{"compound": "a single Co adatom at a B step (with a triangular microfacet) of Ag(111)", "method": "transition-state theory on RPBE with r2SCAN+rVV10's prefactor", "remark": "the same calculation in r2SCAN+rVV10 missed its lab check on barriers; the prefactor is assumed, and may be tenfold off; only a scale, as the barrier is under 3 kT", "rate per path of descending the step by exchange (25 °C) [s⁻¹]": 1.6e+11, "rate per path of descending the step by exchange (100 °C) [s⁻¹]": 2.7e+11, "rate per path of descending the step by exchange (250 °C) [s⁻¹]": 4.9e+11, "rate per path of descending the step by exchange (400 °C) [s⁻¹]": 6.8e+11}
{"compound": "single Pd adatom at an A step (with a square microfacet) of Re(0001)", "method": "transition-state theory on RPBE with r2SCAN+rVV10's prefactor", "remark": "the same calculation in r2SCAN+rVV10 missed its lab check on barriers; the prefactor is assumed, and may be tenfold off", "rate per path of descending the step by exchange (25 °C) [s⁻¹]": 0.00072, "rate per path of descending the step by exchange (100 °C) [s⁻¹]": 0.95, "rate per path of descending the step by exchange (250 °C) [s⁻¹]": 3500, "rate per path of descending the step by exchange (400 °C) [s⁻¹]": 330000}
{"compound": "single Pt adatom at an A step (with a square microfacet) of Co(0001)", "method": "transition-state theory on RPBE", "remark": "the same calculation in r2SCAN+rVV10 missed its lab check on barriers; a lower route may have been missed; the prefactor is assumed, and may be tenfold off", "rate per path of descending the step by exchange (25 °C) [s⁻¹]": 1.2e+07, "rate per path of descending the step by exchange (100 °C) [s⁻¹]": 1.3e+08, "rate per path of descending the step by exchange (250 °C) [s⁻¹]": 1.9e+09, "rate per path of descending the step by exchange (400 °C) [s⁻¹]": 8.7e+09}
{"compound": "single zirconium adatom at a close-packed step of Ni(100)", "method": "transition-state theory on RPBE", "remark": "the same calculation in r2SCAN+rVV10 missed its lab check on barriers; the adatom is metastable, as it's lower once it enters or rearranges the surface; the prefactor is assumed, and may be tenfold off", "rate per path of descending the step by exchange (25 °C) [s⁻¹]": 27000, "rate per path of descending the step by exchange (100 °C) [s⁻¹]": 1e+06, "rate per path of descending the step by exchange (250 °C) [s⁻¹]": 6.6e+07, "rate per path of descending the step by exchange (400 °C) [s⁻¹]": 6.7e+08}
{"compound": "one Al adatom at the triangular-microfaceted B step of the Rh(111) surface", "method": "transition-state theory on r2SCAN+rVV10 with PBEsol's prefactor", "remark": "this method missed its lab check on barriers; the slab's magnetism may be an artefact; the prefactor is assumed, and may be tenfold off", "rate per path of descending the step by exchange (25 °C) [s⁻¹]": 1e+07, "rate per path of descending the step by exchange (100 °C) [s⁻¹]": 1.4e+08, "rate per path of descending the step by exchange (250 °C) [s⁻¹]": 2.6e+09, "rate per path of descending the step by exchange (400 °C) [s⁻¹]": 1.3e+10}
{"compound": "one Co adatom at the triangular-microfaceted B step of the Zr(0001) surface", "method": "transition-state theory on PBEsol", "remark": "the same calculation in r2SCAN+rVV10 missed its lab check on barriers; a lower route may have been missed; relaxed in another spin state, of nearly the same energy; functionals disagree on its spin; the prefactor is assumed, and may be tenfold off", "rate per path of descending the step by exchange (25 °C) [s⁻¹]": 1e+08, "rate per path of descending the step by exchange (100 °C) [s⁻¹]": 8.9e+08, "rate per path of descending the step by exchange (250 °C) [s⁻¹]": 1e+10, "rate per path of descending the step by exchange (400 °C) [s⁻¹]": 4e+10}
{"compound": "single Sb adatom at an A step (with a square microfacet) of Ru(0001)", "method": "transition-state theory on PBEsol", "remark": "the same calculation in r2SCAN+rVV10 missed its lab check on barriers; the prefactor is assumed, and may be tenfold off", "rate per path of descending the step by exchange (25 °C) [s⁻¹]": 0.0013, "rate per path of descending the step by exchange (100 °C) [s⁻¹]": 1.4, "rate per path of descending the step by exchange (250 °C) [s⁻¹]": 4300, "rate per path of descending the step by exchange (400 °C) [s⁻¹]": 360000}
{"compound": "a single Fe adatom at a B step (with a triangular microfacet) of Au(111)", "method": "transition-state theory on RPBE with r2SCAN+rVV10's prefactor", "remark": "the same calculation in r2SCAN+rVV10 missed its lab check on barriers; the prefactor is assumed, and may be tenfold off; only a scale, as the barrier is under 3 kT", "rate per path of descending the step by exchange (25 °C) [s⁻¹]": 7.7e+11, "rate per path of descending the step by exchange (100 °C) [s⁻¹]": 9.9e+11, "rate per path of descending the step by exchange (250 °C) [s⁻¹]": 1.3e+12, "rate per path of descending the step by exchange (400 °C) [s⁻¹]": 1.6e+12}
{"compound": "single tin adatom at a close-packed step of Cu(100)", "method": "transition-state theory on RPBE with r2SCAN+rVV10's prefactor", "remark": "the same calculation in r2SCAN+rVV10 missed its lab check on barriers; the prefactor is assumed, and may be tenfold off", "rate per path of descending the step by exchange (25 °C) [s⁻¹]": 870000, "rate per path of descending the step by exchange (100 °C) [s⁻¹]": 1.7e+07, "rate per path of descending the step by exchange (250 °C) [s⁻¹]": 5e+08, "rate per path of descending the step by exchange (400 °C) [s⁻¹]": 3.3e+09}
{"compound": "one Rh adatom at the triangular-microfaceted B step of the Pt(111) surface", "method": "transition-state theory on RPBE with PBEsol's prefactor", "remark": "the same calculation in r2SCAN+rVV10 missed its lab check on barriers; functionals disagree on its spin; the prefactor is assumed, and may be tenfold off", "rate per path of descending the step by exchange (25 °C) [s⁻¹]": 700, "rate per path of descending the step by exchange (100 °C) [s⁻¹]": 58000, "rate per path of descending the step by exchange (250 °C) [s⁻¹]": 9e+06, "rate per path of descending the step by exchange (400 °C) [s⁻¹]": 1.5e+08}
{"compound": "a single Mg adatom at an A step (with a square microfacet) of Hf(0001)", "method": "transition-state theory on r2SCAN+rVV10 with PBEsol's prefactor", "remark": "this method missed its lab check on barriers; the slab's magnetism may be an artefact; the prefactor is assumed, and may be tenfold off", "rate per path of descending the step by exchange (25 °C) [s⁻¹]": 1.3e-09, "rate per path of descending the step by exchange (100 °C) [s⁻¹]": 2.5e-05, "rate per path of descending the step by exchange (250 °C) [s⁻¹]": 1.9, "rate per path of descending the step by exchange (400 °C) [s⁻¹]": 970}